| Formula | Symmetry | System | Theory | Result |
|---|---|---|---|---|
| NbTi₂Si₃C₆ | P3m1, no. 156 | neutral Nb-site vacancy (V_Nb), 48-atom cell, chemical potentials of the pure elements | MACE-MPA-0 (machine-learned potential) | defect formation enthalpy ΔH_f 4.00 eV |
| SrAl | - | thin (101̄0)-oriented layer, thickness t ≈ 12 Å | GGA-PBEsol | density of states within about 0.2 eV of the Fermi energy 0.927 states/eV per atom |